DFT results

We ran r2SCAN on Zn₈CdMgO₁₀ (Cmmm, No. 65) and found that its energy relative to the composition-weighted average of MgZn₄O₅ and CdZn₄O₅ in their I4/mmm forms is 11.77 meV/atom.